Calculated properties

Q: What does r²SCAN with HSE06's shift give for Ga20.2In8.1Zn7.3Sn4.9O59.5 glass (remark: a learned potential made the glass)?
A: The refractive index at 633 nm is 1.994.

Q: What does DFT (r2SCAN) give for amorphous Ge78Ti22 oxide (remark: a learned potential made the glass)?
A: The static dielectric constant is 7.21.

Q: What does r²SCAN+rVV10 give for Si30.3La5.7Zr1.9O40.4N21.7 glass (remark: a learned potential made the glass)?
A: The density is 3.505 g/cm³, the Young's modulus is 120 GPa, the mean coordination of the cations is 4.54, the mean bond length is 1.915 Å and the formation energy is -2.40 eV/atom.

Task: estimate the DFT (r2SCAN) result for non-crystalline cobalt-boron (88 at.% Co and 12 at.% B) (remark: a learned potential made the glass).
Answer: density 8.590 g/cm³, mean coordination 12.4, mean bond length 2.447 Å and formation energy 0.0785 eV/atom

Task: estimate the r²SCAN+rVV10 result for Si28.8B8.1O49.9N13.3 glass (remark: a learned potential made the glass).
Answer: density 2.318 g/cm³, Young's modulus 84.1 GPa, mean coordination of the cations 3.74, mean bond length 1.607 Å and formation energy -2.39 eV/atom

Task: estimate the DFT (r2SCAN) result for amorphous Si80Ca13B7 oxide (remark: a learned potential made the glass).
Answer: static dielectric constant 4.80

Q: What does r²SCAN with HSE06's shift give for Ge14.5Bi14.1La8.5O62.9 glass (remark: a learned potential made the glass)?
A: The calculated Tauc gap is 3.80 eV and the refractive index at 633 nm is 2.090.

Task: estimate the r²SCAN+rVV10 result for amorphous Sn47Zn39In8Ge6 oxide (remark: a learned potential made the glass).
Answer: density 6.194 g/cm³, Young's modulus 108 GPa, mean coordination of the cations 5.22, mean bond length 2.040 Å and formation energy -1.71 eV/atom

Task: estimate the DFT (r2SCAN) result for amorphous Fe75B25 (remark: a learned potential made the glass).
Answer: density 7.258 g/cm³, mean coordination 12.1, mean bond length 2.441 Å and formation energy -0.00102 eV/atom

Q: What does DFT (r2SCAN) give for germanium-tellurium-selenium glass (19 at.% Ge, 44 at.% Te and 37 at.% Se) (remark: a learned potential made the glass)?
A: The static dielectric constant is 15.9.

Q: What does DFT (r2SCAN) give for Ta14.2Hf11.2Nb4.8O69.8 glass (remark: a learned potential made the glass)?
A: The static dielectric constant is 20.0.

Task: estimate the DFT (r2SCAN) result for amorphous Al38B37Si25 oxide (remark: a learned potential made the glass).
Answer: static dielectric constant 5.22

Q: What does r²SCAN+rVV10 give for La34.4Hf4.7O60.9 glass (remark: a learned potential made the glass)?
A: The density is 6.600 g/cm³, the Young's modulus is 87.4 GPa, the mean coordination of the cations is 6.47, the mean bond length is 2.422 Å and the formation energy is -3.68 eV/atom.

Task: estimate the DFT (r2SCAN) result for Si0.493B0.288N0.219:H glass (27 at.% H, ρ = 2.413 g/cm³) (remark: a learned potential made the glass).
Answer: static dielectric constant 14.0

Task: estimate the r²SCAN+D3 result for germanium-antimony-tellurium-selenium glass (31 at.% Ge, 11 at.% Sb, 15.1 at.% Te and 42.9 at.% Se) (remark: a learned potential made the glass).
Answer: formation energy -0.119 eV/atom

Q: What does r²SCAN with HSE06's shift give for germanium-arsenic-selenium glass (24 at.% Ge, 35 at.% As and 41 at.% Se) (remark: a learned potential made the glass; this method failed a lab check: Tauc gap, between like materials)?
A: The calculated Tauc gap is 1.21 eV.

Q: What does DFT (r2SCAN) give for amorphous Ta59Y22Si19 oxide (remark: a learned potential made the glass)?
A: The static dielectric constant is 12.6.

Task: estimate the r²SCAN with HSE06's shift result for arsenic-antimony-selenium glass (26 at.% As, 40 at.% Sb and 34 at.% Se) (remark: a learned potential made the glass).
Answer: refractive index at 1550 nm 4.574

Q: What does r²SCAN with HSE06's shift give for arsenic-tellurium-selenium-sulfur glass (45 at.% As, 17 at.% Te, 33 at.% Se and 5 at.% S) (remark: a learned potential made the glass; this method failed a lab check: Tauc gap, between like materials)?
A: The calculated Tauc gap is 1.26 eV.

Q: What does DFT (r2SCAN) give for Zr20Hf15.7O49.4N14.8 glass (remark: a learned potential made the glass)?
A: The static dielectric constant is 24.4.

Task: estimate the DFT (r2SCAN) result for Al20.2Si15.5Sr3.1O54.4N6.7 glass (remark: a learned potential made the glass).
Answer: formation energy -2.828 eV/atom

Q: What does r²SCAN+rVV10 give for In33.5Si5.4O61.1 glass (remark: a learned potential made the glass)?
A: The density is 6.281 g/cm³, the Young's modulus is 103 GPa, the mean coordination of the cations is 5.41, the mean bond length is 2.102 Å and the formation energy is -1.97 eV/atom.

Q: What does DFT (r2SCAN) give for Al15.8Ta9.9Hf8.6O65.7 glass (remark: a learned potential made the glass)?
A: The static dielectric constant is 13.6.

Task: estimate the DFT (r2SCAN) result for Al20.6Hf14.3Ti1.8O63.2 glass (remark: a learned potential made the glass).
Answer: static dielectric constant 13.6

Task: estimate the DFT (r2SCAN) result for non-crystalline iron-niobium-boron (67 at.% Fe, 10 at.% Nb and 23 at.% B) (remark: a learned potential made the glass).
Answer: density 7.430 g/cm³, mean coordination 12.0, mean bond length 2.502 Å and formation energy 0.00957 eV/atom

Task: estimate the r²SCAN with HSE06's shift result for amorphous In88Sn12 oxide (remark: a learned potential made the glass).
Answer: refractive index at 633 nm 2.153

Q: What does hybrid DFT (HSE06) give for gallium-germanium-silicon-selenium glass (6 at.% Ga, 33 at.% Ge, 17 at.% Si and 44 at.% Se) (remark: a learned potential made the glass)?
A: The calculated gap without tail states is 1.95 eV.

Q: What does r²SCAN with HSE06's shift give for amorphous Hf75Mg25 oxide (remark: a learned potential made the glass)?
A: The calculated Tauc gap is 5.58 eV and the refractive index at 633 nm is 2.024.

Task: estimate the DFT (r2SCAN) result for amorphous Ta60Zr40 oxide (remark: a learned potential made the glass).
Answer: static dielectric constant 19.0

Task: estimate the DFT (r2SCAN) result for arsenic-antimony-selenium glass (31 at.% As, 29 at.% Sb and 40 at.% Se) (remark: a learned potential made the glass).
Answer: static dielectric constant 22.1

Task: estimate the r²SCAN+rVV10 result for Si24.4Sr8.9Al3.7O63.1 glass (remark: a learned potential made the glass).
Answer: density 2.958 g/cm³, Young's modulus 62.7 GPa, mean coordination of the cations 4.69, mean bond length 1.980 Å and formation energy -3.11 eV/atom

Task: estimate the r²SCAN with HSE06's shift result for germanium-tellurium-sulfur glass (47 at.% Ge, 24 at.% Te and 29 at.% S) (remark: a learned potential made the glass).
Answer: refractive index at 1550 nm 3.814